Task: estimate the r²SCAN+rVV10 result for antipolar Hf$_{0.5}$Zr$_{0.5}$O$_{2}$ (Pbca, No. 61) with 3.12% N occupancy of the anion positions and 1.56% of the O positions unoccupied to compensate (clamped to the polar phase's (111) plane at -2% biaxial strain, in its own lowest orientation, one quasi-random Hf16Zr16O61N2 cell).
Answer: effective coordination number of Hf 6.7, mean bond length of Hf 2.120 Å, effective coordination number of Zr 6.7, mean bond length of Zr 2.135 Å, effective coordination number of O 3.4 and mean bond length of O 2.127 Å